rev-vdW-DF2 predicts that adsorbed Pt(CH₂CHCH₂)(CH₂CCH₂) on Pt(111) has a shortest adsorbate-surface Pt-Pt bond length of 2.63 angstrom, a nearest-neighbour C_ads–Pt_surf distance of 1.97 angstrom, a maximum Pt-C bond length within the adsorbate of 2.23 angstrom and a length of the longest C-C bond within the adsorbed species of 1.48 angstrom.